Within HISS, a substitutional Mn dopant (Mn_Ge) in diamond-cubic Ge in Fd3̄m, #227 (overall spin moment 3 μB when the defect charge is 0, 4 μB when it is -1) (remark: may be a broken-symmetry spin state; such values missed their lab check) is found to have a PL band width W(0 K) for electron capture by the 0 state of 0.08 eV and a FWHM at 0 K of the luminescence from hole capture by a centre of charge -1 of 0.05 eV.
Within HSE06 (partly with r2SCAN force constants) + T-matrix and Boltzmann transport, Si incorporated on the P sublattice (Si_P) in zincblende BP (charge state -1, free-carrier scattering neglected, defect concentration 1 × 10²⁰ cm⁻³) (remark: the same calculation in r2SCAN missed its lab check on dopants that give free carriers; the change in the bonds probably reaches beyond the atoms calculated) is found to have a phonon thermal conductivity at 200 K of 930 W/(m·K), a phonon thermal conductivity at 400 K of 335 W/(m·K) and a phonon thermal conductivity at 600 K of 204 W/(m·K).
Within r2SCAN+rVV10, a nonpolar o-phase (Pbcn) Hf₀.₅Zr₀.₅O₂ (101) film with 5 layers of metal ions and vacuum on both sides (bare slab with cations ordered in alternating Hf and Zr planes, Miller indices for a 4.9 × 5.7 × 5.2 Å cell) (remark: not checked against measurements; it may have no barrier to the lower form; only metastable) is found to have a ⟨M–O⟩ bond length of 2-coordinated O at the lower-vacuum-level termination of 2.01 Å, a Bader charge averaged over O sites bound to 2 cations on the face of lower vacuum level of -1.25 e, a ⟨M–O⟩ bond length of 3-coordinated O at the lower-vacuum-level termination of 2.16 Å and a Bader charge averaged over O sites bound to 3 cations on the face of lower vacuum level of -1.35 e.
A substitutional N dopant neighboring a substitutional O dopant (N_C–O_C) in C in Fd3̄m, #227 (charge +1, atom: N with 3 C at 1.46 Å, part of the defect) was studied in HSE06 ΔSCF on r2SCAN geometries (remark: such values missed their lab check), where its N 1s binding energy minus that of nitrogen substituting for carbon in charge state +1 equals -3.48 eV.
Within scalar-relativistic CCSD(T), an isolated Cd⁰–W⁰ atom pair (lowest state found, E(AB) − E(A) − E(B)) (remark: not checked against measurements; lacks spin-orbit coupling, which matters here) is found to have an energy relative to the separated atoms at R = 1.8 Å of 10.32 eV, an energy relative to the separated atoms at R = 2 Å of 4.308 eV, an energy relative to the separated atoms at R = 2.2 Å of 1.458 eV, an energy relative to the separated atoms at R = 2.4 Å of 0.173 eV and an energy relative to the separated atoms at R = 2.6 Å of -0.335 eV.
The reaction [C4H9S]* + Ru(C6H6)(chd) → [C4H9S]Ru(C6H6)* + chd (Ru(C6H6)(chd) = (benzene)(1,3-cyclohexadiene)ruthenium) at a full inhibitor layer of butanethiol (bound by BuSH → C4H9S* + ½ H2; 5.7 per nm²) on clean Ru(0001) (surface cell area 1.57 nm²) was studied in optB88-vdW//r2SCAN+rVV10 (remark: not checked against measurements; from a constrained structure, not a true saddle), where its ETS − E(separated reactants) equals 6.41 eV and its ΔE‡ (from the adsorbed state) equals 7.10 eV.
Within HSE06, wurtzite Al₀.₆₇Sc₀.₃₃N alloyed with Y at 4.17% of the cation sites (σ = 0, single SQS configuration, Al₃₀Sc₁₆Y₂N₄₈) is found to have a √(C33^D/ρ) of 8.50 km/s.
Within r2SCAN, a free-standing 3.07 nm thick (111) film of CoSi2 in Fm-3m (30 atomic layers, both faces Si-terminated and cut 0.77 Å above the next Co layer, with 8.2 O atoms/nm² adsorbed in an ordered layer on the top face, 300 K, current along [10-1], by projection on atomic spheres) is found to have a relative surface-state contribution to the ballistic conductance (states with over 75% weight within 5 Å of the surface) of 6 %.
Within HISS, technetium on the gallium site in zinc-blende gallium monophosphide (μ_tot(q = 0) = 0 μB, μ_tot(q = -1) = 1 μB) is found to have a configuration-coordinate difference ΔQ between the q = 0 and q = -1 equilibrium geometries of 1.98 amu^½ Å and a largest atomic displacement between the 0 and -1 charge states of 0.15 Å.
Within HSE06 ΔSCF on r2SCAN geometries, F incorporated on the O sublattice neighboring Hf incorporated on the Si sublattice (F_O–Hf_Si) in alpha-quartz SiO₂ (charge +1, atom: Hf with 6 O at 1.89 to 2.84 Å, part of the defect) (remark: such values missed their lab check, which had only other elements; the frozen core may make Hf's shifts 10 to 20% too large) is found to have a Hf 4f binding energy minus that of hafnium substituting for silicon in charge state 0 of 1.62 eV.
The etch step (*Si)(*SiH)2SiH + H2O(g) + H2O(g) → (*Si)(*SiH)SiH(OH) + *SiH2 + H2O(g) (H2O breaking the Si-Si chain bond, with a second H2O as the proton's relay) on Si(110), with one H on each top Si atom (1.25 nm² cell) was studied in r2SCAN+rVV10, where its Δμ⊥ per cell (initial surface → TS, outward positive) equals 0.29 e Å and its change in perpendicular dipole moment per cell from the starting surface to the end of the step (positive towards the vacuum, any evolved gas removed) equals -0.09 e Å.
The reaction O-H* + Ru(tmm)(CO)3 → O-Ru(CO)3(tmm·H)* (Ru(tmm)(CO)3 = tricarbonyl(trimethylenemethane)ruthenium) at a full inhibitor layer of bis(dimethylamino)dimethylsilane (bound by SiMe2(NMe2)2 + H* → SiC4H12N* + C2H7N; 1.8 per nm²) on amorphous Al₂O₃ with 7.2×10¹⁴ OH/cm² (in-plane cell area 1.11 nm², pressure of the gas 10 Pa) was studied in transition-state theory on ωB97M-V//r2SCAN+rVV10 (remark: not checked against measurements; an unconfirmed saddle; one patch of a glass that a learned potential made; the slab has a lower form; with estimated vibrations), where its log10 of the surface reaction rate constant relative to the adsorbed state, k in s⁻¹, T = 250 °C equals -3.0.